Computed values

At the DFT-HSE06 level, Ba4Pb2Zn4B14O31 (P1, #1) shows a calculated Eg^dir of 5.10 eV, a bandgap calculated with spin–orbit coupling (SOC) of 4.64 eV and a calculated smallest direct gap including spin–orbit coupling (SOC) of 4.80 eV.
According to DFT-r2SCAN, RbBiZnO3 (P2_1/m, #11) has a calculated Eg^dir of 2.51 eV and a bandgap calculated with spin–orbit coupling (SOC) of 2.20 eV.
At the DFT-HSE06 level, Ag2GeTe3 (Cc, #9) shows a calculated Eg^dir of 0.49 eV, a bandgap calculated with spin–orbit coupling (SOC) of 0.27 eV and a calculated smallest direct gap including spin–orbit coupling (SOC) of 0.27 eV. In experiments on Ag2GeTe3 (phase not stated), the band gap is 0.25 eV (thermal gap, transport).
At the r²SCAN+rVV10 level, TlAgZrCl6 (P-31c, #163) shows a calculated Eg^dir of 2.62 eV and a bandgap calculated with spin–orbit coupling (SOC) of 2.43 eV.
According to DFT-r2SCAN, TlInRe2O8 (P-3m1) has a calculated Eg^dir of 2.99 eV and a bandgap calculated with spin–orbit coupling (SOC) of 2.71 eV.
At the DFT-HSE06 level, LiInF4 (Pbcn, #60) shows a calculated Eg^dir of 6.63 eV and a bandgap calculated with spin–orbit coupling (SOC) of 6.63 eV.
At the DFT-HSE06 level, BaZn3V2O8(OH)2 (R-3m, #166) shows a calculated Eg^dir of 4.84 eV and a bandgap calculated with spin–orbit coupling (SOC) of 4.65 eV.
At the DFT-HSE06 level, TbErCu2O4 (P-3m1, #164) (remark: 4f levels left out) shows a calculated Eg^dir of 4.04 eV.
At the DFT-HSE06 level, Sr4As2Se (Fd-3m, #227) shows a calculated Eg^dir of 1.58 eV and a bandgap calculated with spin–orbit coupling (SOC) of 1.52 eV.
At the r²SCAN+U level, tokyoite (Ba2MnV2O8(OH)) shows a calculated Eg^dir of 1.01 eV.
According to DFT-HSE06, C9H4OF4 (P1) has a calculated Eg^dir of 4.38 eV and a bandgap calculated with spin–orbit coupling (SOC) of 4.38 eV.
According to DFT-r2SCAN, K2NbOF5 (I4, #79) has a calculated Eg^dir of 5.23 eV.
According to DFT-HSE06, Gd4Te3Se4 (C2/m) has a calculated Eg^dir of 2.22 eV and a bandgap calculated with spin–orbit coupling (SOC) of 2.04 eV.
At the DFT-HSE06 level, BiPtSbO6 (P-31c, #163) shows a calculated Eg^dir of 2.92 eV, a bandgap calculated with spin–orbit coupling (SOC) of 2.64 eV and a calculated smallest direct gap including spin–orbit coupling (SOC) of 2.68 eV.
According to DFT-HSE06, Pr3NS3 (Pnma, #62) (remark: 4f levels left out) has a calculated Eg^dir of 1.98 eV.
According to r²SCAN+rVV10, C24H32CuN4O6 (P-1, #2) has a calculated Eg^dir of 2.26 eV.
According to DFT-HSE06, Bi2Pd3O8 (C2/m) has a calculated Eg^dir of 1.55 eV.
At the DFT-HSE06 level, C10H10CuN2O4 (P-1, #2) shows a calculated Eg^dir of 3.92 eV.
At the DFT-HSE06 level, Ce2UN4 (Pbam, #55) shows a calculated Eg^dir of 1.05 eV.
At the DFT-HSE06 level, EuBO3 (P-1, #2) shows a calculated Eg^dir of 2.85 eV.
At the DFT-HSE06 level, Cs2ReBr2Cl4 (I4/mmm, #139) shows a calculated Eg^dir of 3.06 eV.
According to DFT-HSE06, Rb2KTbF6 (P21/c) (remark: 4f levels left out) has a calculated Eg^dir of 8.64 eV.
According to DFT-HSE06, Tl2BiFeO6 (C2/c, #15) has a calculated Eg^dir of 2.39 eV and a bandgap calculated with spin–orbit coupling (SOC) of 2.34 eV.
According to DFT-HSE06, Ag2MnI4 (P-42m) has a calculated Eg^dir of 3.36 eV and a bandgap calculated with spin–orbit coupling (SOC) of 3.12 eV.